DFT results

Mg<sub>2</sub>Hf<sub>3</sub>O<sub>8</sub> [P6<sub>3</sub>mc]; HSE06; calculated band gap 6.15 eV
V<sub>7</sub>Si [I4/mmm]; r2SCAN; elongation of the equilibrium shape 1; flatness of the equilibrium shape 1.06; mean surface energy of the equilibrium shape 2.64 J/m²; formation energy of a 5 nm particle 0.072 eV per atom; sphericity of the equilibrium shape 0.97
calcium metagermanate perovskite [Pnma]; r2SCAN; density 5.14 g/cm³; energy above competing phases 60 meV/atom; cohesive energy 5.34 eV/atom; vs measured: density = 5.17 g/cm³ (perovskite)
BaAuSb [F-43m]; r²SCANh; magnetic moment 0.00 μB per atom
LiCuO<sub>2</sub> [C2/m]; r²SCAN+U+rVV10; formation energy -1.22 eV per atom
Pb<sub>5</sub>ZrTi<sub>4</sub>O<sub>15</sub> (PZT 20/80) [Cmm2]; r2SCAN; formation energy -2.57 eV per atom
La2TeS2 [Pnma]; the study of doping limits (r²SCAN, against HSE06's band edges); p-type doping limit above the valence-band top -0.28 eV; n-type doping limit below the conduction-band bottom -1.28 eV
MgZn2Be3S6 [Pna21]; r2SCAN; density 3.00 g/cm³; energy above competing phases 30 meV/atom; cohesive energy 4.00 eV/atom
Cu<sub>2</sub>WMoO<sub>8</sub> [P-1]; PBEsol; shear modulus 51 GPa; Young's modulus 130 GPa
ZnInO(PO<sub>4</sub>) [C2/c]; r²SCAN+rVV10; calculated band gap 3.28 eV
Zn2Sn2Sb3As [C2]; RPBE (remark: relaxed again to a volume 9% larger than its try's); adsorption energy of H by RPBE 0.42 eV
Y<sub>2</sub>Sn<sub>3</sub>N<sub>6</sub> [C2/m]; r2SCAN; calculated least direct gap 2.28 eV
LiBa<sub>2</sub>AlO<sub>4</sub> [Cmc2<sub>1</sub>]; r2SCAN; energy above competing phases 14 meV/atom
Mg3Si8O19 [C2/c]; r2SCAN; volume 12.0 Å³ per atom
VCrP [Pnma]; r²SCAN+rVV10; volume 12.2 Å³ per atom
Y<sub>3</sub>Zr<sub>2</sub>PbSn<sub>2</sub> [Cmcm]; r2SCAN; shear modulus 52 GPa; Young's modulus 128 GPa